Computed values

- thortveitite-type In<sub>2</sub>Ge<sub>2</sub>O<sub>7</sub>, -1.5% uniaxial strain parallel to [001]: DFT-PBEsol longest distance from Ge to its first shell of neighbours 1.764 Å, mean transverse strain 0.539 %
- H4MnO2Br2 (C2/m): DFT-r2SCAN (remark: not the ground state; doubtful) hole mass (harmonic mean over directions) 1.609 m_e